AuIn2Te (Pmn21) by r²SCAN+rVV10 => unscreened Drude ħω_p 3.48 eV, lowest principal unscreened plasma frequency 2.70 eV, first (lowest) plasmon energy 12.19 eV, quasi-static Q$_{LSPR}$ (−ε$_1$/ε$_2$) at 633 nm 0.01, solar energy absorption of an opaque layer 41 %, visible transmittance T$_{vis}$ at a film thickness of 10 nm 19 %
LiPdH (P4/mmm) by DFT-r2SCAN => orbital-resolved DOS at E$_F$ for Pd 4d (eV⁻¹ per Pd atom) 0.079, orbital-resolved DOS at E$_F$ for H 1s (eV⁻¹ per H atom) 0.048
V$_2$HoK$_2$RbO$_8$ (#164) by DFT-r2SCAN => m$_e$* 1.70 mₑ
MgCa$_2$F$_6$ (#136) by DFT-HSE06 => computed minimum direct band gap 9.04 eV, bandgap calculated with spin–orbit coupling (SOC) 9.04 eV